DFT results

[r2SCAN ΔSCF on r2SCAN+rVV10 geometries] β-Si3N4(0001) surface with 6.0 NH2 and 6.0 NH groups per nm², N atom (in H4HfN2; bonded to 2 H and Hf; one of 2 alike) of the adsorbed product of the step N-H* + N-Hf(NH2)3* → (N)2Hf(NH2)2* + NH3 (earlier: HfCl4 binds at N-H and loses Cl as HCl, then NH3 replaces the grafted group's Cl with NH2, releasing HCl (three times)), surface coverage 0.67 nm⁻² (remark: its lab check passed, but had no case like this; the product may have lower forms): N 1s XPS binding energy referred to the vacuum level of the surface before adsorption and calibrated to a single measured peak = 401.39 eV, N 1s binding energy shift relative to the substrate peak = 0.97 eV, N 1s core-level shift excluding final-state screening, relative to the same line of the substrate = 0.19 eV, screening component of the substrate-referenced nitrogen 1s binding-energy shift = 0.78 eV